First-principles data

Within r²SCAN, Hg₂MoO₄·H₂O [Pbcn, #60] is found to have a computed energy gap of 3.2 eV.

Within r²SCAN, TiCrH₄ (titanium chromium hydride) [P4/mmm, #123] is found to have a calculated density of 4.13 g/cm³, an energy above the lowest-energy combination of other phases of -3 meV/atom, a crystal binding energy relative to isolated atoms of 3.20 eV per atom and a N(E_F) of 0.24 per eV per atom.

Within r²SCAN, Sc₂ZrAl₂C₃O₂ [R3m, #160] is found to have a calculated density of 4.21 g/cm³, a crystal binding energy relative to isolated atoms of 6.64 eV per atom and a N(E_F) of 0.045 per eV per atom.

Li₃NiNCl [Pmmm, #47] was studied in r²SCAN, where its calculated density equals 2.29 g/cm³, its energy above the lowest-energy combination of other phases equals 121 meV/atom, its crystal binding energy relative to isolated atoms equals 3.41 eV per atom and its N(E_F) equals 0.20 per eV per atom.

Within r²SCAN+rVV10, Cs2Mo3As3 [P-6m2] is found to have a mean atomic volume of 28 Å³/atom.

KZnScSe₃ (potassium zinc scandium selenide) [P2₁/m, #11] was studied in r²SCAN+rVV10, where its mean atomic volume equals 26 Å³/atom.

Within r²SCAN+rVV10, TlFeSe₂ (thallium iron selenide) [C2/m, #12] is found to have a net magnetization of 0.0 μB/atom.

Within r²SCAN, Li₂₅Lu₆Ir₅ intermetallic [P4/mmm, #123] is found to have a ΔE_f of -0.3 eV per atom.

LaMg₂NiIn₂ intermetallic [Cmcm, #63] was studied in r²SCAN, where its ΔE_f equals -0.4 eV per atom.

Within r²SCAN, GeSi [P-6m2, #187] is found to have a net magnetization of 0.0 μB/atom.

Th₃Si₄ (thorium silicide) [Immm, #71] was studied in r²SCAN, where its net magnetization equals 0.0 μB/atom.

BaCd₂Tl₂ intermetallic [I4/mmm, #139] was studied in r²SCAN, where its ΔE_f equals -0.3 eV per atom.